DFT results

When Te_Ta at the unstable stacking fault along the 1/2[1-11] slip path on (110) in cubic Ta in Im-3m is calculated with r2SCAN meta-GGA, the Bader charge on Te at the site closest to the fault plane is -1.07 e, the nearest-neighbor distance of Te on the site nearest the fault plane is 2.862 Å, the Bader charge on Te in the bulk-like region far from the fault is -1.05 e, the nearest-neighbor distance of Te far from the fault is 2.926 Å and the defect relaxation volume away from the fault, in the bulk-like region is 2.9 Å³.
We ran r2SCAN meta-GGA on O-site Te at an IDB* on the (10-10) plane in hexagonal ZnO in P6_3mc (q = 0) and found that its Bader charge on Te at the site closest to the fault plane is -0.68 e, its nearest-neighbor distance of Te on the site nearest the fault plane is 2.46 Å, its Bader charge on Te in the bulk-like region far from the fault is -0.65 e, its nearest-neighbor distance of Te far from the fault is 2.468 Å and its defect relaxation volume away from the fault, in the bulk-like region is 21.0 Å³.
We ran r2SCAN (VASP) on Te on Si's site at the stacking fault (4,1) on (0001) in SiC in P63mc (4H polytype, Zhdanov numbers counted towards the Si face, charge 0) and found that its Bader charge on Te at the site closest to the fault plane is 1.2 e, its distance from Te on the site closest to the fault plane to its nearest C neighbor is 2.078 Å, its Te off-site displacement (site nearest the fault plane) is 0.33 Å, its Bader charge on Te in the bulk-like region far from the fault is 1.1 e, its d_min(Te–C) far from the fault is 2.094 Å and its off-center displacement of Te far from the fault is 0.36 Å.
When tellurium on a sulfur site at an I2-type (0001) stacking fault in hexagonal CdS in P6_3mc (q = 0) is calculated with r2SCAN meta-GGA, the Bader charge on Te at the site closest to the fault plane is -0.63 e, the nearest-neighbor distance of Te on the site nearest the fault plane is 2.772 Å, the Bader charge on Te in the bulk-like region far from the fault is -0.64 e, the nearest-neighbor distance of Te far from the fault is 2.773 Å and the defect relaxation volume away from the fault, in the bulk-like region is 16.6 Å³.